We ran DD-PBE0 on F occupying the oxygen site in a-InGaZnO4 (fourfold oxygen site, bonds of 1.92, 1.95 and 2.22 Å to Zn and 2.09 Å to In before defect formation) (remark: a learned potential made the glass; not checked against measurements; one site in one model) and found that its energy change on filling the oxygen vacancy from ½F2 (charge 0 before and +1 after, Fermi level at the conduction band edge, negative if favourable) is -4.09 eV and its energy change on filling the oxygen vacancy from ½F2 (charge +2 before and +1 after, Fermi level at the conduction band edge, negative if favourable) is -5.31 eV.